DFT results

Mo_3/α-cristobalite SiO2(101), F coverage 4.9 per nm²; r2SCAN+rVV10 (remark: this method missed its lab check; reactions weren't searched for, so a lower one may exist); relative energy of the surface-bond-cleaving geometry versus the lowest-lying intact geometry: -1.15 eV
aluminum nitride (AlN), O–vacancy defect pair (O_N–V_N), global-minimum configuration found for each charge state; HSE06 hybrid DFT (remark: its two charges lie on unlike sites or axes; not checked against measurements); (0/−1) acceptor level above the valence band: 4.73 eV; linear pressure coefficient of ε(0/-1) − E_VBM: 13 meV/GPa; pressure derivative of the (0/-1) level depth below the conduction-band minimum: 30 meV/GPa
gas-phase ion-pair formation e⁻ + Si(CH2SiMe3)F3 → SiF3⁻ + CH2SiMe3⁺ (rearranged) + e⁻; B2GP-PLYP-D3(BJ)//ωB97X-D3(BJ) (remark: not checked against measurements); 0 K thermochemical limit for the reaction: 8.51 eV
*TiCl4 → *TiCl3 + *Cl on Al3Ti(110) (Al-terminated); r2SCAN+rVV10//rev-vdW-DF2 (remark: this method puts whole depositions too far uphill; may include the slab's own magnetism); reaction energy with each species adsorbed separately: 0.31 eV
SiCl3F adsorbed on Ni/Si-terminated NiSi(111); RPBE//rev-vdW-DF2 (remark: the same calculation in rev-vdW-DF2 missed its lab check); adsorption energy, with more negative values meaning stronger binding: 0.22 eV; ΔE_f [HF(g)/SiH4(g)/HCl(g)/H2(g) reference]: -2.99 eV
bare Si(100) in the p(2×2) buckled-dimer reconstruction, surface Si atom (bonded to 3 Si, and to Si of the adsorbate; 0.3 Å below the adsorbate-free surface's top heavy atom) beside reacted SiH2Cl2 (split into ClH2Si (on Si) and Cl (on Si)), surface coverage 0.85 nm⁻²; r2SCAN on r2SCAN+rVV10 geometries (remark: other products may be lower); Q_Bader of Si (ground state): 0.14 e; QTAIM charge of Si in the presence of the core hole, including the hole's charge: -1.49 e
ion-pair dissociation of gaseous N(OH) into N⁺ and OH⁻ by electron impact; r2SCAN-D4//ωB97X-D3(BJ) (remark: not checked against measurements); 0 K thermochemical limit for the reaction: 16.38 eV
amorphous multicomponent oxide with In, Ga and Zn cations in a mole ratio of 5:1:3, O atom (bonded to 2 In and 2 Zn; 2.51 Å from the defect) at interstitial H (charge +1; as a hydroxyl; nearest metals Ga at 2.4 Å, Zn at 2.5 Å, Zn at 2.6 Å, Zn at 3.1 Å and Ga at 3.2 Å); r2SCAN meta-GGA (remark: such values missed their lab check; a learned potential made the glass; includes a lasting rearrangement of the glass; the sign means little, as η is near 1); ¹⁷O C_Q: 1.31 MHz; asymmetry parameter of the nuclear quadrupole interaction: 0.95